Mg$_2$Al$_2$Te$_2$S$_3$ (P$\bar{3}$m1, trigonal) was studied in r2SCAN meta-GGA, where its atomic volume equals 24.7 A^3/atom.
Within r2SCAN meta-GGA, K2Cu2Te5 (Cmcm) is found to have a magnetization M of 0.00 Bohr magnetons per atom.
MgGa2SnN4 (I-4) was studied in r2SCAN meta-GGA, where its atomic volume equals 12.6 A^3/atom.
Within derived from G0W0 from HSE06, RbCu$_2$Br$_3$ (Cmcm, orthorhombic) is found to have a G₀W₀ quasiparticle gap opening relative to HSE06 of 0.34 eV.
Within r2SCAN+rVV10, CdAl$_4$As$_4$S (Cm, monoclinic) is found to have a mass per unit volume of 3.98 g/cm3, an energy above the lowest-energy combination of other phases of 4 meV/atom and a cohesive energy of the solid of 3.82 eV per atom.
PtSnTe (P213) was studied in r2SCAN meta-GGA, where its mass per unit volume equals 10.46 g/cm3, its energy above the lowest-energy combination of other phases equals 14 meV/atom and its cohesive energy of the solid equals 4.29 eV per atom.
Within OFR2, Ta$_4$AlC$_3$ (P6$_3$/mmc, hexagonal) is found to have a magnetization M of 0.00 Bohr magnetons per atom.
Within r2SCAN meta-GGA, alpha-SbO$_2$ is found to have a shear modulus G of 73 GPa and a modulus of elasticity in tension of 178 GPa.
Within r2SCAN meta-GGA, Zn3V2O8 (Cmce) is found to have a mass per unit volume of 4.91 g/cm3, an energy above the lowest-energy combination of other phases of 0 meV/atom and a cohesive energy of the solid of 4.96 eV per atom. Experiment gives Zn3V2O8 (Cmce) a density of 5000 kg/m³.
low-pressure Mg$_3$BN$_3$ was studied in derived from diffusion Monte Carlo on cohesion (with LDA's fixed nodes) and from the RPA on formation and cohesion (on r2SCAN's orbitals), where its cohesive-energy deficit in the random-phase approximation (RPA) equals 0.22 eV per atom.
Within r2SCAN meta-GGA, the (101) surface plane of palladinite (PdO) is found to have a surface energy γ of 1.13 J m-2.
The (10$\bar{1}$0) surface plane of Fe$_6$Al$_2$B (P$\bar{6}$2m, hexagonal) was studied in r2SCAN meta-GGA, where its surface energy γ equals 2.04 J m-2.
The (201) surface plane of CaMg$_3$O$_4$ (Cmmm, orthorhombic) was studied in r2SCAN meta-GGA, where its ionization energy equals 4.86 eV.
Within r2SCAN meta-GGA, B2 ScAl (Pm$\bar{3}$m, cubic) is found to have a calculated E$_{gap}$ of 0.00 eV.
Within r2SCAN with spin-orbit coupling in second variation, NaFe$_4$B$_4$ (P4$_2$/n, tetragonal) is found to have a μ$_{orb}$ of the most magnetic atom (r2SCAN) of 0.030 Bohr magnetons.
NaBaBO$_3$ (C2/m, monoclinic) was studied in HSE06 hybrid DFT, where its calculated E$_{gap}$ equals 5.53 eV.